Simulation summary

At the GGA-PBEsol level, the band of the skeletal bend at CH bonded to two C and Hf (mixed with the skeletal bend at C bonded to three C and Hf; Hf-C stretch of CH bonded to two C and Hf; the 3rd highest in wavenumber of 3 such; one mode per cell) at the reacting site after the step O-H* + Hf(MeCp)2Me(OMe) → O-Hf(MeCp)Me(OMe)* + MeCpH on α-cristobalite SiO₂(101) with a single-silanol density of 4.9 nm⁻² (1.6 nm² supercell) (remark: not checked against measurements; the product may have lower forms) shows an infrared band strength per cell for out-of-plane polarisation of 3.1 km/mol.